{"formula": "clean (0001) face of Al2O3 in the alpha phase", "case": "Cl atom (bonded to Sn; one of 2 alike) of intact adsorbed SnCl4, surface concentration Γ = 0.73 nm⁻²", "xc": "HSE06 ΔSCF on r²SCAN+rVV10 geometries", "remark": "not checked against measurements; partly dissociated, with a bond stretched by over 18%; at best metastable, as a reacted form is lower", "Cl 2p3/2 binding energy shift relative to Cl bonded to Sn in gas-phase SnCl4 [eV]": -3.20}